First-principles data

Q: What does HSE06 give for orthorhombic TiSc<sub>2</sub>N<sub>2</sub> (Immm)?
A: The volume is 13 Å³ per atom.

Q: What does r2SCAN give for tetragonal TiHfN<sub>2</sub>S (I4mm)?
A: The lowest optical phonon at the zone centre (negative if imaginary) is 62.10 cm⁻¹.

Q: What does r2SCAN give for hexagonal GaInHf<sub>4</sub>C<sub>2</sub> (P-6m2)?
A: The resistivity at 300 K is 16 μΩ cm.

Task: estimate the PBEsol result for orthorhombic AlIrRhTa (Pmmm).
Answer: density of states within about 0.2 eV of the Fermi level 0.715 states/eV per atom, mean Fermi velocity 3.979 10⁵ m/s, shear modulus (Hill average) 79.81 GPa, Young's modulus (Hill average) 216.4 GPa, Poisson's ratio (Hill average) 0.356 and longitudinal speed of sound in a polycrystal 5.024 km/s

Task: estimate the r2SCAN+D3(BJ) result for Li2ZrF6 (P-31m).
Answer: theoretical band gap 7.5 eV

Task: estimate the PBEsol result for Mg5ZnO6 (P-3m1).
Answer: volume 9 Å³ per atom

Q: What does HISS give for tetragonal HgRb<sub>2</sub>SiSe<sub>4</sub> (I-42m) (in the unit cell of K<sub>2</sub>HgSiSe<sub>4</sub>)?
A: The theoretical smallest direct gap is 3.374 eV.

Task: estimate the SevenNet-0+D3(BJ) (machine-learned potential) result for rhombohedral Bi<sub>3</sub>AsSe<sub>6</sub> (R3m) (+2% (0001) biaxial strain).
Answer: volume 27 Å³ per atom